Y2S2Te in #164 | r2SCAN | hole effective mass (harmonic mean over directions): 0.410 m_0 | shear modulus (VRH average): 25.66 GPa | aggregate Young's modulus Y (VRH): 68.12 GPa | C11: 95.83 GPa | C12: 57.37 GPa
CaMg2S3 in C2/m | HLE16 | hole effective mass (harmonic mean over directions): 0.699 m_0
Lu2ScAlO6 in #12, uniaxial strain ∥ [010]: +3% | r2SCAN+D3(BJ)-ATM | hole effective mass (harmonic mean over directions): 1.415 m_0
TiSi3O8 in #10 | optB88-vdW | hole effective mass (harmonic mean over directions): 1.631 m_0
YOBr in #166, fixed YOCl cell | r2SCAN+rVV10 | hole effective mass (harmonic mean over directions): 1.008 m_0
BaLi4Sb2 in #166 | LDA | hole effective mass (harmonic mean over directions): 0.307 m_0
C2Br3N in #36, at p = 3 GPa | r2SCAN+D4 | hole effective mass (harmonic mean over directions): 1.253 m_0
ThZrTiO6 in #8, uniaxial strain ∥ [100]: -0.8% | r2SCAN | hole effective mass (harmonic mean over directions): 1.573 m_0 | E_strained − E_unstrained: 0.398 meV per atom | σ_uniaxial (tensile > 0): -1.184 GPa